{"compound": "Ge3HfO8", "space_group": "C2/m", "method": "SevenNet-l3i5+D3(BJ) (machine-learned potential)", "ΔHf [eV per atom]": -2.13}
{"compound": "rock salt CsF", "method": "DFT (r2SCAN)", "harmonic mean of the directional hole effective masses [m_0]": 1.825}